Computed values

Formula	Space group	Case	Functional	Remark	Result
ScIn$_{3}$Al$_{4}$N$_{8}$	P3m1	Cd$_{Al}$ (site 2 of 4), 25% Cd-doped	DFT-LDA	doubtful	total magnetic moment per cell 0.217 μB; largest local magnetic moment (spin contribution) 0.134 μB
NiTeO4	P21/c	N substituting for O (next to 2 Ni and 1 Te), 1 in 24	GGA-PBEsol	-	total magnetic moment per cell 1 μB; largest local magnetic moment (spin contribution) 1.440 μB
Sr2B2S5	P1	neutral Sr vacancy (10-fold site), 36-atom cell	vdW-DF2	-	total magnetic moment per cell 0.000 μB; largest local magnetic moment (spin contribution) 0.001 μB
Al4CO4	Cmc21	Pd substituting for Al (site 2 of 3), 1 in 24	r²SCAN	-	total magnetic moment per cell 1 μB; largest local magnetic moment (spin contribution) 0.591 μB
NbS$_{2}$F$_{2}$	P$\bar{1}$	neutral V$_{Nb}$, supercell of 30 atoms	rVV10	-	total magnetic moment per cell 1 μB; largest local magnetic moment (spin contribution) 0.271 μB
ZrSHCl	R3m	neutral V$_{Zr}$, supercell of 28 atoms	rev-vdW-DF2	doubtful	total magnetic moment per cell 0.211 μB; largest local magnetic moment (spin contribution) 0.025 μB
chalcopyrite AgInS2	I-42d	Zr substituting for Ag, 1 in 10	r²SCAN	doubtful: the moment doesn't fit the electron count, so bands are partly filled on this k-mesh	total magnetic moment per cell 2.037 μB; largest local magnetic moment (spin contribution) 0.892 μB
HP2-silicon disulfide	-	Cu$_{Si}$ (site 2 of 3), 1 out of 12	GGA-PBEsol	doubtful	total magnetic moment per cell 0.110 μB; largest local magnetic moment (spin contribution) 0.022 μB
wolframite-type nickel molybdate	P2/c	Te$_{Mo}$, 1 out of 4	r2SCAN+rVV10	not the ground state	total magnetic moment per cell 8 μB; largest local magnetic moment (spin contribution) 1.659 μB
titanium disulfide	I4$_{1}$/amd	Gd$_{Ti}$, 1 out of 8	PBEsol+U	doubtful	total magnetic moment per cell 6.813 μB; largest local magnetic moment (spin contribution) 6.862 μB
HfGeSi$_{2}$O$_{8}$	Immm	neutral V$_{Si}$, supercell of 48 atoms	HSE	doubtful	total magnetic moment per cell 4 μB
Sr₂CoReO₆	P2₁/c	N_O center (site 1 of 3), 1/24 substitution	GGA-PBEsol	not the ground state	total magnetic moment per cell 9 μB; largest local magnetic moment (spin contribution) 2.361 μB
Ti5Ge3	P63/mcm	Fe substituting for Ti (8-fold site), 1 in 20	TM	doubtful	total magnetic moment per cell 2.765 μB
Cs$_{2}$PoCl$_{2}$Br$_{4}$	I4/mmm	Sb$_{Po}$, 1 out of 4	WC	-	total magnetic moment per cell 1 μB; largest local magnetic moment (spin contribution) 0.172 μB
zinc metatitanate	P$\bar{1}$	neutral V$_{Zn}$, supercell of 30 atoms	AM05	-	total magnetic moment per cell 2 μB; largest local magnetic moment (spin contribution) 0.681 μB
Sn$_{3}$PtS$_{7}$Se	Cm	Sb$_{Sn}$ (next to 6 S), 1 out of 6	DFT-LDA	doubtful	total magnetic moment per cell 0.317 μB; largest local magnetic moment (spin contribution) 0.044 μB
InGa$_{5}$S$_{6}$	P3m1	Sn$_{In}$, 1 out of 4	r2SCAN+rVV10	doubtful	total magnetic moment per cell 0.333 μB; largest local magnetic moment (spin contribution) 0.054 μB
Ca$_{2}$MnI$_{6}$	-	Te$_{I}$ in a sheet, 1 out of 24	HLE16	-	total magnetic moment per cell 21 μB; largest local magnetic moment (spin contribution) 4.618 μB
TiTa$_{3}$RuCo$_{7}$	R3m	Pd$_{Ru}$, 1 out of 4	r²SCAN	doubtful	total magnetic moment per cell 40.45 μB
wurtzite-derived beryllium silicon nitride	-	Pd$_{Be}$, 1 out of 8	r2SCAN+D3(BJ)-ATM	-	total magnetic moment per cell 2 μB; largest local magnetic moment (spin contribution) 0.972 μB
chalcopyrite copper aluminum diselenide	-	Pd$_{Al}$, 1 out of 10	HSE	doubtful	total magnetic moment per cell 3 μB; largest local magnetic moment (spin contribution) 0.863 μB
α-germanium telluride	-	vanadium-on-germanium substitution, 1 out of 16	GGA-PBEsol	-	total magnetic moment per cell 3 μB; largest local magnetic moment (spin contribution) 2.530 μB
Ruddlesden-Popper barium orthostannate	I4/mmm	Nb$_{Sn}$, 1 out of 5	SOGGA	doubtful	total magnetic moment per cell 0.274 μB; largest local magnetic moment (spin contribution) 0.163 μB
PbTi$_{2}$SnO$_{6}$	Amm2	Mn$_{Ti}$, 1 out of 8	vdW-DF2	-	total magnetic moment per cell 3 μB; largest local magnetic moment (spin contribution) 2.442 μB